Calculated properties

formula & space group & case & theory & remark & substitution energy [eV] \\
\hline
delafossite copper aluminum dioxide & R-3m, no. 166 & Sb_Cu center, 1/13 substitution & WC & doubtful: it includes the strain energy of another functional's geometry & 1.05 \\
In3AlAsSb3 & Amm2 & Zn substituting for Al, 1 in 4 & DFT-PBEsol & doubtful: it includes the strain energy of another functional's geometry & 0.95 \\
Fe5Pt4Pd & P2/m & Cr substituting for Fe (next to 4 Fe, 2 Pd and 6 Pt), 1 in 20 & DFT-PBEsol & doubtful & -0.10 \\
copper selenophosphate & I-42m, no. 121 & Si_P center, 1/4 substitution & DFT-PBEsol & - & -1.22 \\
Cd7MgTe8 & Cm, no. 8 & As_Te center (site 3 of 8), 1/24 substitution & DFT-r2SCAN & - & 1.65 \\
pyrite-type palladium diselenide & - & In_Pd center, 1/8 substitution & SOGGA & doubtful & 0.59 \\
Ta2MoZn & P4/mmm & In substituting for Zn, 1 in 8 & r²SCAN+D3(BJ)-ATM+SOC & doubtful: it includes the strain energy of another functional's geometry & 0.53 \\
Ag4InS8Y3 & C2/m, no. 12 & Cu_Ag center (site 1 of 3), 1/8 substitution & SevenNet-0 (machine-learned potential) & - & 0.14 \\
CuRh3Y2 & R-3m, no. 166 & Au_Cu center, 1/4 substitution & optB88-vdW & doubtful: it includes the strain energy of another functional's geometry & -0.20 \\
δ-Sb2Te & - & As_Sb center (site 1 of 3), 1/24 substitution & HSE06+D3(BJ) & doubtful: it includes the strain energy of another functional's geometry & 0.12 \\
Be3Nb & R-3m, no. 166 & Hf_Nb center (16-fold site), 1/12 substitution & DFT-r2SCAN & - & 0.47 \\
kotulskite (PdTe) & P63/mmc & Mg substituting for Pd, 1 in 16 & DFT-HSE06 & - & -0.55 \\